Computed values

BiF₃Fr₂H₃Rb (space group Fmm2) by N12 (remark: doubtful: the cell and its end members may not have kept one structure) → formation energy referenced to the Fm$\bar{3}$m phases of Fr$_{2}$RbBiF$_{6}$ and Fr$_{2}$RbBiH$_{6}$ 8.085 meV/atom